DFT results

DFT-PBEsol run on SSbSc2 (P-6m2) finished: B0 = 82 GPa
rVV10 run on Ag3AuTeSe (Cm) finished: mean atomic volume = 26 Å^3/atom
DFT-r2SCAN run on Ga2Ru (Fddd), +1.5% biaxial strain in the (001) plane finished: mean atomic volume = 14 Å^3/atom
DFT-r2SCAN run on O4SnSr2 (Cmce) finished: lowest q = 0 optical phonon frequency ν_opt (minus sign if imaginary) = 17.49 cm^-1
HSE12 run on Ga2GeO4 (Ama2), -2% biaxial strain in the (010) plane finished: theoretical lowest direct band-gap energy E_dir = 5.087 eV
r²SCAN+D3(BJ) run on GeHf2N4 (I-42d) finished: average ε∞ = 6.891, static refractive index n(0) averaged over directions = 2.625, signed birefringence (nε − nω) = 0.097
DFT-HSE06 run on Ni2Si2Zr (I4/mmm) finished: D(E) averaged from about 0.2 eV below to about 0.2 eV above EF = 0.359 states/eV per atom
SevenNet-0 (machine-learned potential) run on Ba4CuAuO4Cl2 (C2/m) finished: transverse sound velocity vt of the polycrystalline aggregate = 1.717 km s⁻¹, Debye characteristic temperature from elastic data = 193.8 K
DFT-r2SCAN run on V2GaC (R3m), on the lattice of Ta2GaC finished: bulk resistivity × MFP, basal plane = 12.19 10⁻¹⁶ Ω m², ρλ figure of merit for c-axis transport = 27.25 10⁻¹⁶ Ω m²
DFT-PBEsol run on TlLiCu2Br4 (I222) finished: electron band mass = 0.97 m_0
r²SCANh run on Pb3S5SeSn3 (Cm) finished: theoretical electronic band gap = 1.1 eV
DFT-PBEsol run on CsF6LiPb (P312) finished: ΔEf = -2.4 eV per atom
DFT-r2SCAN run on PbS2Sn (Pmmn), on the lattice of PbSnSe2 finished: mean nearest-neighbour distance = 2.773 Å, mean distance d_avg of the 6 nearest atoms from the S site = 3.062 Å
DFT (LDA) run on H6K2Zr (P-62m) finished: average ε∞ = 3.967, static refractive index n(0) averaged over directions = 1.992, signed birefringence (nε − nω) = 0.215
rVV10 run on MoTe8TiW2 (P-6m2), +1.5% uniaxial strain along [11-20] finished: lowest q = 0 optical phonon frequency ν_opt (minus sign if imaginary) = 13.23 cm^-1
DFT (LDA) run on Cl3H2 (Fdd2) finished: D(E) averaged from about 0.2 eV below to about 0.2 eV above EF = 0.461 states/eV per atom
DFT-r2SCAN run on Tl2Ga2AlSb5 (R3m) finished: density = 6.098 g/cm3, mean nearest-neighbour distance = 2.706 Å, unit-cell parameter a = 4.496 Å, c = 55.26 Å, mean distance d_avg of the 4 nearest atoms from the Tl site = 2.837 Å
DFT-PBEsol run on CrB-type SiZr, +2.4% uniaxial strain along [010], other dimensions held finished: D(E) averaged from about 0.2 eV below to about 0.2 eV above EF = 0.287 states/eV per atom, average vF = 5.062 10⁵ m/s, strain energy = 10.04 meV/atom, longitudinal stress in uniaxial tension (+) or compression (−) = 7.534 GPa
DFT-r2SCAN run on MgBeZn2S4 (P3m1) (remark: without LO-TO splitting) finished: highest optical phonon frequency at Γ = 588 cm^-1
revPBE0+SOC run on In2Al5As4Bi3 (R3m) finished: mean atomic volume = 29 Å^3/atom
DFT-r2SCAN run on Ga2LaTi2 (I4/mmm), on the lattice of LaSc2Ga2 (remark: without LO-TO splitting) finished: highest optical phonon frequency at Γ = 195 cm^-1
DFT-r2SCAN run on La2NaO6Ta (P21/c) finished: ΔEf = -3.4 eV per atom
DFT-HSE06 run on Al5N2P3 (Imm2) finished: mean atomic volume = 16 Å^3/atom
DFT (LDA) run on CSiSn2 (P3m1), +2% uniaxial strain along [0001] finished: lowest q = 0 optical phonon frequency ν_opt (minus sign if imaginary) = 64.78 cm^-1